DFT results

r2SCAN meta-GGA gives Rb2TlGa3F12 [R-3m] a CBM effective mass of 1.50 m_e.
r2SCAN meta-GGA gives Ta4Ir5Sb5 [I-4] a CBM effective mass of 0.64 m_e.
r²SCAN+rVV10 gives C4H10N4O2 [C2/c] a CBM effective mass of 16.00 m_e.
r2SCAN meta-GGA gives Rb3CmV2O8 [P-3m1] a CBM effective mass of 2.00 m_e.
r²SCAN+U gives LaCuZnFeO6 [Pc] a CBM effective mass of 1.40 m_e.
r2SCAN meta-GGA gives MgSO3 [Pnma] a CBM effective mass of 1.40 m_e.
r2SCAN meta-GGA predicts that K2Ru(SO4)2·6H2O [P21/c] has a CBM effective mass of 1.50 m_e.
r²SCAN+rVV10 gives NaGeVSe3 [P21/m] a CBM effective mass of 5.10 m_e.